First-principles data

Nb2Ta3N5 (space group P-6m2, hexagonal)
functional: PBEsol
remark: without LO-TO splitting
highest optical phonon frequency at Γ: 626 cm⁻¹

CoRuZrSc (space group F-43m, cubic), using the ScZrRuIr cell parameters
functional: r2SCAN+SOC
remark: doubtful: the cells may be in different spin or electronic states, so their differences needn't come from the stated change
average DOS within approximately ±0.2 eV of the Fermi level: 0.388 states/eV per atom

SnGa2HgAs4 (space group I-42m, tetragonal)
functional: PBEsol
min. optical phonon freq. at Γ (imag. as negative): 41.37 cm⁻¹
average κ_L at 300 K: 4.825 W/mK
κ_ph ∥ c at 300 K: 4.186 W/mK
direction-averaged lattice contribution to the thermal conductivity at 300 K with every element isotopically pure: 4.871 W/mK

FeMn2CrZr2 (space group C2/m, monoclinic)
functional: PBEsol+SOC
remark: doubtful
average DOS within approximately ±0.2 eV of the Fermi level: 0.884 states/eV per atom
highest spin moment of any atom: 1.983 μ_B
magnitude of the largest atomic orbital magnetic moment: 0.038 μ_B

LaTe2 (space group C2/m, monoclinic)
functional: LDA+SOC
calculated E_gap: 0.5 eV

Ni3Nb2Mg (space group P4/mmm, tetragonal), (001) biaxial strain, ε = +1.6%
functional: PET-OMAD-S (machine-learned potential)
E_strained − E_unstrained: 3.173 meV/atom
avg. in-plane stress (+ = tension): 2.280 GPa

Mo3Nb2Hf (space group Cmmm, orthorhombic)
functional: PBEsol
mean atomic volume: 17 A^3/atom

IrCuHf2 (space group Fm-3m, cubic)
functional: r2SCAN-L
remark: doubtful
mean Fermi speed: 3.888 10⁵ m/s

SnInTi4C2 (space group P-6m2, hexagonal)
functional: PBEsol
min. optical phonon freq. at Γ (imag. as negative): 69.04 cm⁻¹
phonon-limited basal-plane resistivity at 300 K: 12.96 micro-ohm cm
c-axis electron-phonon resistivity at 300 K: 36.98 micro-ohm cm
electron-phonon mass enhancement parameter λ: 0.192
mean free path of electrons at 300 K: 11.30 nm

RhSr2 (space group Fm-3m, cubic)
functional: HSE06
mean atomic volume: 33 A^3/atom

W5Nb3 (space group P-4m2)
functional: r2SCAN+SOC
remark: doubtful
average DOS within approximately ±0.2 eV of the Fermi level: 0.797 states/eV per atom

VCsS2 (space group C2/c, monoclinic), using the CsVSe2 cell parameters
functional: r2SCAN
remark: without LO-TO splitting
highest optical phonon frequency at Γ: 422 cm⁻¹

Sc2Ba2O5 (space group P4/mmm, tetragonal)
functional: LDA
mean atomic volume: 15 A^3/atom

HgCd4SeTe4 (space group I-4, tetragonal)
functional: Stillinger-Weber (force field)
elastic modulus C44: 24.10 GPa
ν_H: 0.301
polycrystalline longitudinal sound velocity: 3.370 km s⁻¹
aggregate shear-wave velocity V_S: 1.797 km s⁻¹
elastic Debye temperature θ_D: 187.1 K

NbAlO4 (space group Pnc2, orthorhombic), +2.4% uniaxial strain parallel to [100]
functional: PBEsol
remark: without LO-TO splitting
highest optical phonon frequency at Γ: 856 cm⁻¹

Al2ScLuO6 (space group R3, rhombohedral)
functional: WC
electron band mass: 3.86 mₑ

La2Sr3O6 (space group I4/mmm, tetragonal)
functional: HSE06
calculated E_g (direct): 3.247 eV

Sc2AuIn (space group P4/mmm), at 1 GPa
functional: PET-OMAD-S (machine-learned potential)
remark: without LO-TO splitting
highest optical phonon frequency at Γ: 229 cm⁻¹

CSe (space group Pnma)
functional: TASK
calculated E_g (direct): 3.725 eV

AgCuY (space group Cmcm, orthorhombic)
functional: HSE06
formation enthalpy: -0.2 eV atom⁻¹

Cu2AuAgCa2Si4 (space group C222, orthorhombic)
functional: HSE06
mean atomic volume: 18 A^3/atom

Cd2La3 (space group I4/mmm, tetragonal)
functional: WC
average DOS within approximately ±0.2 eV of the Fermi level: 1.336 states/eV per atom

BaWSe4 (space group I41/amd)
functional: r2SCAN
calculated density: 4.823 g/cm³
average nearest-neighbour interatomic distance: 2.481 Å
length of lattice vector a: 10.32 Å
unit-cell parameter c: 8.236 Å
mean first-shell distance at the Se site: 2.312 Å

HfSeTe (space group P3m1, trigonal), (0001) biaxial strain, ε = +3%
functional: rVV10
remark: without LO-TO splitting
highest optical phonon frequency at Γ: 178 cm⁻¹

RbLaO2 (space group P63/mmc)
functional: MACE-MPA-0 (machine-learned potential)
min. optical phonon freq. at Γ (imag. as negative): 37.18 cm⁻¹

Ga3Al2P2Bi3 (space group R3m, rhombohedral)
functional: MACE-MPA-0 (machine-learned potential)
elastic modulus C44: 14.70 GPa
ν_H: 0.365
polycrystalline longitudinal sound velocity: 3.562 km s⁻¹
aggregate shear-wave velocity V_S: 1.644 km s⁻¹
elastic Debye temperature θ_D: 183.3 K

Pt6CuSb (space group Fm-3m)
functional: PBEsol
ν_H: 0.378
polycrystalline longitudinal sound velocity: 4.191 km s⁻¹
aggregate shear-wave velocity V_S: 1.859 km s⁻¹
elastic Debye temperature θ_D: 251.9 K

CuPtMg4 (space group I422, tetragonal)
functional: HSE06
formation enthalpy: -0.5 eV atom⁻¹

Al2Ag2SSe3 (space group C2, monoclinic), +1.2% uniaxial strain parallel to [100]
functional: HSE12
calculated E_g (direct): 2.827 eV

IrBaF6 (space group R-3m, rhombohedral), (11-20) biaxial strain, ε = +0.75%
functional: r2SCAN
magnetic moment: 0.1 μB/atom

Lu2Ba3O6 (space group I4/mmm, tetragonal), using the Ba3In2O6 cell parameters
functional: r2SCAN
calculated E_gap: 2.7 eV

Ba2Sb (space group Fm-3m, cubic), using the Ba2As cell parameters
functional: AM05
average DOS within approximately ±0.2 eV of the Fermi level: 0.832 states/eV per atom
mean Fermi speed: 3.245 10⁵ m/s